Formula & Symmetry & Method & Remark & Result \\
\hline
trigonal Hg3Zn5S8 & No. 156 & PBEsol & - & bulk modulus 69 GPa \\
Ta4Ti3 & P6/mmm & r²SCAN & without LO-TO splitting & top optical phonon 361 cm⁻¹ \\